First-principles data

crystal; space group; system; theory; remark; surface formation energy [J/m²]
MoCoNi₂Si₅; I-4m2, no. 119; (100) face, 7.5 Å film; GGA-PBEsol; -; 1.9
Tl₅Cl₃Br₂; C2/m, no. 12; (010) face, 6.6 Å film; r²SCAN; -; 0.2
Ru₄NiAl₅; P4/mmm, no. 123; (110) face, 8.4 Å film; BEEF-vdW; doubtful: it includes the strain energy of another functional's geometry; 2.2
orthorhombic CoSe2; Pnnm; (010) surface, 8.6 Å film; BEEF-vdW; -; 0.5
perovskite NaOsO₃; -; (100) face, 8.0 Å film; vdW-DF-cx; doubtful: it includes the strain energy of another functional's geometry; 1.4
MgSc₂Sn₂; P4/mbm, no. 127; (100) face, 11.1 Å film; LDA; doubtful: it includes the strain energy of another functional's geometry; 1.3
Mg₄La₂PtAg; Amm2, no. 38; (010) face, 4.4 Å film; r2SCAN+SOC; doubtful: it includes the strain energy of another functional's geometry; 0.9
HfNbCS; P-6m2, no. 187; (11-20) face, 6.6 Å film; HSE; doubtful: it includes the strain energy of another functional's geometry; 2.3
Cd₂Hg₂ZnS₅; Cm, no. 8; (010) face, 6.1 Å film; HSE; -; 0.4
LiCl; P4₂/mnm, no. 136; (101) face, 10.1 Å film; LDA; doubtful: it includes the strain energy of another functional's geometry; 0.3
Cr₂ZrS₄; C2/m, no. 12; (001) face, 5.4 Å film; r²SCAN; doubtful: it includes the strain energy of another functional's geometry; 0.6
Cu₂SiSSe₂; Cmc2₁, no. 36; (100) face, 17.0 Å film; LDA; doubtful: it includes the strain energy of another functional's geometry; 0.3
Ti2Cu3Al; P63/mmc; (10-10) surface, 12.8 Å film; GGA-PBEsol; -; 2.0
HfNiSi; R-3m, no. 166; (10-11) face, 3.5 Å film; GGA-PBEsol; -; 2.0
MnCoGa; I4mm, no. 107; (110) face, 10.4 Å film; GGA-PBEsol; -; 1.5
Ta2W; P-3m1; (10-11) surface, 9.2 Å film; EAM (force field); -; 2.6